First-principles data

With DFT (r2SCAN), we obtain for interstitial P in wurtzite AlN (P63mc) a Q$_{Bader}$(P), q = +5 of 3.57 e, a Q$_{Bader}$(P), q = +3 of 1.89 e, a Q$_{Bader}$(P), q = +1 of 0.33 e, a Q$_{Bader}$(P), q = 0 of -0.25 e and a Q$_{Bader}$(P), q = -1 of -0.89 e.
With DFT (r2SCAN), we obtain for P$_{i}$ in wurtzite ZnO (P6$_3$mc, no. 186) a Q$_{Bader}$(P), q = +1 of 1.27 e and a Q$_{Bader}$(P), q = 0 of 0.43 e.
With r2SCAN+rVV10, we obtain for P$_{Al}$ in ordered In$_{0.75}$Al$_{0.25}$As (P-43m, no. 215) (atomically ordered alloy) a Q$_{Bader}$(P), q = +2 of -0.07 e, a Q$_{Bader}$(P), q = +1 of 0.02 e and a Q$_{Bader}$(P), q = 0 of -0.13 e.
With r2SCAN+rVV10, we obtain for P$_{Se}$ in 2H-WSe$_2$ a Q$_{Bader}$(P), q = -1 of -0.66 e.
With DFT (r2SCAN), we obtain for P$_{i}$ in Al$_7$BN$_8$ (Cm, no. 8) (atomically ordered alloy) a Q$_{Bader}$(P), q = +3 of 2.21 e, a Q$_{Bader}$(P), q = +1 of 0.55 e, a Q$_{Bader}$(P), q = 0 of -0.22 e, a Q$_{Bader}$(P), q = -1 of -0.65 e and a Q$_{Bader}$(P), q = -3 of -2.16 e.
With DFT (r2SCAN), we obtain for P$_{i}$ in rutile (TiO$_2$) a Q$_{Bader}$(P), q = +5 of 3.90 e.
Calculations on a neutral P atom on Si's site in H-terminated 4H-SiC(0001) (A = 0.98 nm² per surface cell) with r2SCAN+rVV10 yield a Bader charge of the P atom (in the top atomic layer) of 2.60 e, a Bader charge of the P atom (in the third atomic layer) of 2.58 e, a Bader charge of the P atom (in the fifth atomic layer) of 2.46 e and a Bader charge of the P atom (in the top atomic layer, without that site's H) of 1.29 e.
Calculations on P on Ta's site in B-Ta2O5 (C2/c) with DFT (r2SCAN) yield a Q$_{Bader}$(P), q = 0 of 3.90 e and a Q$_{Bader}$(P), q = -2 of 2.44 e.
Calculations on P$_{W}$ in tungstenite (WS$_2$) (P6$_3$/mmc, no. 194) with r2SCAN+rVV10 (remark: this charge state isn't settled) yield a Q$_{Bader}$(P), q = -2 of 0.54 e.
With DFT (r2SCAN), we obtain for P$_{i}$ in ordered Hf$_{0.5}$Zr$_{0.5}$O$_2$ (Cmmm, no. 65) a Q$_{Bader}$(P), q = +5 of 3.86 e, a Q$_{Bader}$(P), q = +3 of 2.50 e, a Q$_{Bader}$(P), q = -1 of -0.29 e, a Q$_{Bader}$(P), q = -3 of -1.44 e, a Q$_{Bader}$(P), q = -4 of -1.53 e and a Q$_{Bader}$(P), q = -5 of -1.62 e.
Calculations on P on Ce's site in ceria (CeO2) (Fm-3m) with DFT (r2SCAN) yield a Q$_{Bader}$(P), q = +1 of 3.86 e.
Calculations on P on O's site in tetragonal BaTiO3 (P4mm) (on the 1b site with 2 Ti neighbours at a mean 2.05 Å) with DFT (r2SCAN) (remark: the perfect host is probably unstable at 0 K) yield a Q$_{Bader}$(P), q = +5 of 2.69 e, a Q$_{Bader}$(P), q = +3 of 1.17 e and a Q$_{Bader}$(P), q = -1 of -1.19 e.